At the r2SCAN+rVV10 level, Li (110) (Im-3m) deposited on NbGe₂ (10-10) (P6₂22), lattice match 4 shows a work per unit area to separate the interface into two free surfaces of 2.29 J/m², a d_min (film–substrate) of 2.45 Å and a junction contact potential of -1.28 eV.
According to r2SCAN with HSE06 band edges, In on AlGaAs2(001) (remark: this method failed a lab check: a barrier's change between two contacts on one III–V crystal; this method failed a lab check: a barrier's change between two nitrides or other such compounds on Si or Ge) has an Ec − EF at the interface of 1.15 eV and an EF − Ev at the interface of 0.594 eV.
At the r2SCAN with HSE06 band edges level, a LaSi₂ contact to AlP (110) (remark: this method failed a lab check: a barrier's change between two contacts on one III–V crystal; this method failed a lab check: a barrier's change between two nitrides or other such compounds on Si or Ge) shows an Ec − EF at the interface of 0.921 eV and an EF − Ev at the interface of 1.34 eV.
At the r2SCAN with HSE06 band edges level, an Ir contact to CdZnTe₂ (110) (remark: this method failed a lab check: a barrier's change between two contacts on one III–V crystal; this method failed a lab check: a barrier's change between two nitrides or other such compounds on Si or Ge) shows an Ec − EF at the interface of 0.634 eV and an EF − Ev at the interface of 0.843 eV.
At the r2SCAN+rVV10 with HSE06 band edges level, Ge₂Sb₂Te₅ (0001) (P-3m1) on an AgAlS₂ (110) (I-42d) substrate shows an Ev(Ge₂Sb₂Te₅) - Ev(AgAlS₂) of 1.54 eV and an Ec(Ge₂Sb₂Te₅) - Ec(AgAlS₂) of -1.32 eV.
According to r2SCAN+rVV10, Fd-3m ScNi2(100) on R-3m KLaO2(10-14) has a d_min (film–substrate) of 2.02 Å and an interface dipole potential of 2.50 eV.
According to r2SCAN+rVV10, Fm-3m Ag(100) on P4/nmm NdOBr(001) (remark: this method failed a lab check: work of separation) has a work per unit area to separate the interface into two free surfaces of 0.383 J/m².
According to r2SCAN+rVV10, MoSTe on Mo0.25W0.75Te2 has an interlayer adhesion energy of 17.5 meV/Å^2, an interface spacing of 3.94 Å and an interface dipole energy of -0.0337 eV.